Simulation summary

According to DFT-PBE, rhombohedral ordered Mg₀.₅Cd₀.₅Te in No. 160 has a volume of 35 Å³/atom.
At the DFT-PBEsol level, hexagonal LiAg₃ in No. 194 (+3% biaxial strain in the (0001) plane, other dimensions held) shows a density of states at the Fermi level of 0.315 states/eV per atom, an energy relative to the unstrained cell of 14.78 meV/atom and a mean in-plane stress, positive in tension of 4.819 GPa.
According to MACE-MPA-0 (machine-learned potential), defect chalcopyrite manganese thiogallate has a formation energy of -0.7 eV/atom.
According to DFT (LDA), Ba4PbZr5O15 in Cmmm (remark: doubtful) has a hole mass (harmonic mean over directions) of 1.315 m_e.
At the GFN1-xTB (tight binding) level, ZrSSe in R3m (remark: doubtful: it relaxed to a cell whose proportions differ from the given one's by over 8%; without LO-TO splitting) shows a highest zone-center phonon of 289 cm-1.
Measurements on unstrained KBr (Fm-3m) find a band gap of 7.6 eV. According to HSE06@PBE, cubic potassium bromide (KBr) in No. 225 (on the lattice of KCl) has a theoretical band gap of 5.8 eV.
According to PET-OMat-S (machine-learned potential), orthorhombic ordered In₀.₅Al₀.₅As₀.₅P₀.₅ in No. 31 (on the lattice of InGaAsP) has a shear modulus (Hill average) of 34.96 GPa and a Young's modulus (Hill average) of 87.95 GPa.
At the DFT (LDA) level, tetragonal ordered InP₀.₅As₀.₅ in No. 115 (remark: without LO-TO splitting) shows a highest zone-center phonon of 305 cm-1.
According to SevenNet-0 (machine-learned potential), orthorhombic Nb₄Cr₄CN₃ in No. 38 has a shear modulus (Hill average) of 64.41 GPa, a Young's modulus (Hill average) of 179.3 GPa, a Poisson's ratio (Hill average) of 0.392, a longitudinal speed of sound in a polycrystal of 6.842 km/s, a transverse speed of sound in a polycrystal of 2.889 km/s and an elastic Debye temperature of 432.6 K.
According to HSE06@PBE, monoclinic ordered Cd₀.₇₅Zn₀.₂₅Se in No. 6 has a theoretical smallest direct gap of 1.569 eV.
At the DFT-PBE level, γ-tin nitride (remark: doubtful: the gap is so narrow that the bands may be inverted) shows an electron effective mass of 0.07 m_e.
At the PET-MAD-S 1.6 (machine-learned potential) level, rhombohedral Mg₂AsCl in No. 160 shows a volume of 26 Å³/atom.
At the PET-OMAD-S+D3(BJ) (machine-learned potential) level, SnGeN2 in Ima2 (-0.5% biaxial strain in the (001) plane) shows an energy relative to the unstrained cell of 0.522 meV/atom and a mean in-plane stress, positive in tension of -1.262 GPa.
At the rev-vdW-DF2 level, Ge in Ia-3 shows a density of states within about 0.2 eV of the Fermi level of 0.211 states/eV per atom.
According to vdW-DF2, Sb2O5 in P21/c (at 5 GPa) has a theoretical smallest direct gap of 0.532 eV.
At the PW91 level, rhombohedral ordered Ba₀.₅Sr₀.₅F₂ in No. 166 (remark: doubtful) shows a hole mass (harmonic mean over directions) of 4.095 m_e.